Computed values

Calculations on Sr5Ta3SbO15 (P3m1) with LAK (remark: doubtful: it includes the strain energy of another functional's geometry) yield a ΔH<sub>f</sub> of -3.15 eV/atom.
Calculations on a P-on-C substitution (site 2 of 2) in Ga<sub>2</sub>Hf<sub>5</sub>C<sub>3</sub> (C2/m, monoclinic) (1-in-9 replacement) with optPBE-vdW yield a mean density of states in a window of roughly ±0.4 eV centred on E<sub>F</sub> of 0.288 states/eV per atom.
Calculations on CrTa<sub>5</sub> (100) (Cmmm, orthorhombic) (d<sub>slab</sub> = 9.2 Å) with WC (remark: doubtful: it includes the strain energy of another functional's geometry) yield a γ<sub>surf</sub> of 2.69 J m-2.
Calculations on AuLaO (11-20) (R-3m, rhombohedral) (d<sub>slab</sub> = 8.1 Å) with PBEsol yield a calculated band-gap energy of 0.85 eV.
Calculations on a Sc-on-Al substitution in 2H delafossite copper(I) aluminate (1-in-8 replacement) with HSE12 yield a calculated width of the largest electronic gap close to E<sub>F</sub> of 3.957 eV and a calculated electronic gap between occupied and empty levels of 3.957 eV.
Calculations on Zn<sub>3</sub>Mg<sub>2</sub>SSe<sub>4</sub> (P1, triclinic) with AK13 yield a hole effective mass (harmonic mean over directions) of 0.596 m₀.
Calculations on a neutral Ti vacancy (next to 2 In and 10 Ti) in InTi<sub>5</sub> (P-62m, hexagonal) (In-rich limit, 36-atom supercell) with r2SCAN+SOC (remark: doubtful: it includes the strain energy of another functional's geometry) yield a defect formation energy of 1.90 eV.
With HSE12s, we obtain for CuBa<sub>2</sub>N<sub>2</sub> (100) (I4/mmm, tetragonal) (d<sub>slab</sub> = 6.0 Å) a calculated band-gap energy of 0.00 eV.
With HSE06, we obtain for Ag<sub>2</sub>RhCa<sub>8</sub> (110) (C2/m, monoclinic) (d<sub>slab</sub> = 10.0 Å) a mean density of states in a window of roughly ±0.2 eV centred on E<sub>F</sub> of 0.566 states/eV per atom.
With rVV10, we obtain for a two-dimensional structure of AlGeTe<sub>3</sub> (P-31m, trigonal) (1-layer slab) an ionization potential of 5.39 eV.
Calculations on BiMg<sub>8</sub> (100) (I4/mmm, tetragonal) (d<sub>slab</sub> = 9.7 Å) with HSE06 yield a calculated band-gap energy of 0.00 eV.
Calculations on Sc2In2AlGa2N7 (Cm) with PET-MAD-S 1.6+D3(BJ) (machine-learned potential) yield an average volume per atom of 10.6 A^3/atom.
Calculations on a neutral Hf vacancy (4-fold site) in ScHf2NbO8 (I-4) (24-atom cell) with PBEsol yield a net spin magnetic moment per cell of 4 Bohr magnetons and a largest on-site spin moment of 0.622 Bohr magnetons.
With PET-OMat-S (machine-learned potential), we obtain for neutral Pt on the Sn site in Sn<sub>2</sub>InPt<sub>9</sub> (P4/mmm, tetragonal) (24 atoms per supercell, pure elements as reference) a defect formation energy of 1.82 eV.
With r2SCAN, we obtain for AlTi<sub>2</sub> (001) (Pnma, orthorhombic) (d<sub>slab</sub> = 12.6 Å) a work function Φ of 3.70 eV.
Calculations on a sheet of In2SeS (P63mc) (1 layer) with r2SCAN+D3(BJ)-ATM+SOC yield a calculated band-gap energy of 2.11 eV.
Calculations on orthorhombic perovskite VYbO<sub>3</sub> (001) (d<sub>slab</sub> = 7.8 Å) with r2SCAN (remark: 4f moments left out) yield a mean density of states in a window of roughly ±0.2 eV centred on E<sub>F</sub> of 0.180 states/eV per atom, a spin polarization near the Fermi level of 100 % and a largest on-site spin moment of 1.284 Bohr magnetons.
With vdW-DF-cx, we obtain for a Co-on-Ni substitution in Ni<sub>2</sub>NbSi<sub>2</sub> (I4/mmm, tetragonal) (1-in-10 replacement) a mean density of states in a window of roughly ±0.4 eV centred on E<sub>F</sub> of 0.610 states/eV per atom, a spin polarization near the Fermi level of -0.81 %, a net spin magnetic moment per cell of 0.325 Bohr magnetons and a largest on-site spin moment of 0.136 Bohr magnetons.
Calculations on Mg<sub>2</sub>TeSO<sub>8</sub> (P-4m2, tetragonal) with MS1 yield a calculated band-gap energy of 3.58 eV.
With PBEsol, we obtain for a Sn-on-Si substitution (site 5 of 8) in GeSi<sub>8</sub>C (Cm, monoclinic) (2.08% Sn doping) a calculated electronic gap between occupied and empty levels of 0.000 eV.
With optB88-vdW, we obtain for a neutral Y-on-Mg antisite (next to 10 Mg and 2 Y) in Mg14YSn (P-6m2) (32-atom cell, from the pure elements) (remark: doubtful: it includes the strain energy of another functional's geometry) a defect formation energy of 0.17 eV.
In the lab, KCN (Fm-3m) shows a formation enthalpy of -26.9 kcal/mol (298 K). With PET-OMAD-S (machine-learned potential), we obtain for KCN (Pmmn) a ΔH<sub>f</sub> of -0.23 eV/atom.
Calculations on a neutral Ga interstitial in GaMnSr<sub>2</sub>O<sub>5</sub> (Ima2, orthorhombic) (calculated in a cell of 36 atoms) with r2SCAN yield a mean density of states in a window of roughly ±0.4 eV centred on E<sub>F</sub> of 0.039 states/eV per atom, a spin polarization near the Fermi level of 99.98 %, a net spin magnetic moment per cell of 17 Bohr magnetons and a largest on-site spin moment of 3.627 Bohr magnetons.
With r2SCAN, we obtain for the (10-10) surface of CoAg2Cu3 (P-3m1) (6.9 Å film) a mean density of states in a window of roughly ±0.2 eV centred on E<sub>F</sub> of 0.412 states/eV per atom, a spin polarization near the Fermi level of -28.10 % and a largest on-site spin moment of 2.055 Bohr magnetons.
Calculations on VMoSe<sub>2</sub>Te<sub>2</sub> (Pm, monoclinic) with LDA yield a total magnetic moment per atom of 0.00 Bohr magnetons per atom.
With PBEsol, we obtain for Fe substituting for Ni (next to 6 Al, 2 Cu and 6 Ni) in Ni6CuAl5 (Immm) (16.7% Fe) a mean density of states in a window of roughly ±0.4 eV centred on E<sub>F</sub> of 0.555 states/eV per atom and a spin polarization near the Fermi level of -0.29 %.
Calculations on the (110) surface of Cs2RbScF6 (Fm-3m) (9.9 Å film) with HSE06 yield an electron affinity χ of 1.48 eV.
Calculations on PtMnBaO<sub>6</sub> (P312, trigonal) with PBEsol+U (remark: doubtful: the moment doesn't fit the electron count, so bands are partly filled on this k-mesh) yield a largest on-site spin moment of 2.885 Bohr magnetons.
With HSE06, we obtain for AlZnCuNi (110) (P4mm, tetragonal) (d<sub>slab</sub> = 8.2 Å) (remark: doubtful: it includes the strain energy of another functional's geometry) a γ<sub>surf</sub> of 1.44 J m-2.
Calculations on the (100) surface of CaRhGa3 (I4mm) (12.6 Å film) with HSE06 (remark: doubtful: the cell's symmetry or starting geometry may have kept it from a lower structure) yield a work function Φ of 3.65 eV.
With PBEsol, we obtain for the (11-20) surface of Co3Cu (R-3m) (3.7 Å film) a work function Φ of 4.47 eV.
Calculations on SrCaGe (P4/nmm) with r2SCAN yield an a-axis length of 4.954 Å and a c-axis lattice parameter of 7.724 Å.